At the rev-vdW-DF2 level, In at the Sn position (next to 6 S) in NbSn$_2$S$_5$Se (P1) (substitution level 1/8) shows a mean density of states in a window of roughly ±0.4 eV centred on E$_F$ of 0.242 states/eV per atom.
At the hybrid DFT (HSE06) level, neutral In on the Na site in ordered K$_{0.5}$Na$_{0.5}$InI$_2$ (P2/m) (32-atom host supercell) shows a theoretical largest gap near E$_F$ of 2.848 eV and a theoretical energy of the lowest unoccupied state relative to the highest occupied state of 2.848 eV.